Calculated properties

CoS26 (P1) was studied in rVV10, where its unit-cell parameter a equals 8.651 angstrom, its unit-cell parameter b equals 8.663 angstrom and its c equals 8.753 angstrom.
Within r²SCAN, CdSrRaSb2 (Cmc21) is found to have a unit-cell parameter a of 4.892 angstrom, a unit-cell parameter b of 19.16 angstrom and a c of 7.875 angstrom.
Within r²SCAN, vanadium on the Nb site in PdNbSi (Pnma) (25% V doping) is found to have a unit-cell parameter a of 6.422 angstrom, a unit-cell parameter b of 3.717 angstrom, a c of 7.425 angstrom, a mean dopant–neighbour distance over the 13 closest atoms of 2.854 angstrom and a ΔV/V (per-atom volumes) of -1.933 %.
Within r²SCAN+D3(BJ), Cl substituting for S (next to 1 Ti) in Ti2Sn3S6Se4 (P-1) (1 in 12) is found to have a unit-cell parameter a of 3.638 angstrom, a unit-cell parameter b of 7.054 angstrom, a c of 14.07 angstrom, an average distance from the impurity site to its closest neighbour of 2.455 angstrom and a ΔV/V (per-atom volumes) of 0.725 %.
CaC2 (P42/mnm) was studied in HSE06, where its unit-cell parameter a equals 4.408 angstrom, its c equals 5.349 angstrom, its density ρ equals 2.048 g cm⁻³, its average nearest-neighbor distance ⟨d_NN⟩ equals 1.663 angstrom and its average distance from Ca to its 2 nearest neighbors equals 2.493 angstrom. Measurements on CaC2 (I4/mmm) find a density of 2.3 g/cm³.
ZnRh2Ge (Fm-3m) was studied in r²SCAN, where its unit-cell parameter a equals 5.996 angstrom.
Re_Nb in Nb3S4 (P63/m) (site fraction 1/12) was studied in r²SCAN, where its unit-cell parameter a equals 9.693 angstrom, its c equals 3.361 angstrom, its mean dopant–neighbour distance over the 8 closest atoms equals 2.557 angstrom and its ΔV/V (per-atom volumes) equals -0.502 %.
Within r²SCAN, Bi substituting for Sb in Ca2Au2PSb (P3m1) (1 in 9) is found to have a unit-cell parameter a of 4.482 angstrom, a c of 8.050 angstrom, a mean dopant–neighbour distance over the 3 closest atoms of 2.699 angstrom and a ΔV/V (per-atom volumes) of 0.292 %.
Within r²SCAN, Mo_V in A15 PdV3 (8.33% Mo doping) is found to have a unit-cell parameter a of 4.800 angstrom, a mean dopant–neighbour distance over the 14 closest atoms of 2.798 angstrom and a ΔV/V (per-atom volumes) of 1.173 %.
In2Ga2Se5Te (P1) was studied in r²SCAN+D3(BJ), where its unit-cell parameter a equals 3.972 angstrom, its unit-cell parameter b equals 6.886 angstrom and its c equals 10.09 angstrom.
Within PBEsol, a (110)-cut slab of Ni2PdFe2Mn (slab thickness of about 7 Å, surface indexed in the ordered cell) is found to have a unit-cell parameter a of 3.689 angstrom, a unit-cell parameter b of 10.49 angstrom, an average nearest-neighbor distance ⟨d_NN⟩ of 2.433 angstrom and an out-of-plane distance between the outermost atoms of 5.965 angstrom.
Pb_Sn (next to 3 Ge and 1 Si) in Sn2Ge7Si7 (Pm) (site fraction 1/4) was studied in r²SCAN, where its unit-cell parameter a equals 6.952 angstrom, its unit-cell parameter b equals 3.996 angstrom, its c equals 13.25 angstrom, its mean dopant–neighbour distance over the 4 closest atoms equals 2.628 angstrom and its ΔV/V (per-atom volumes) equals 0.512 %.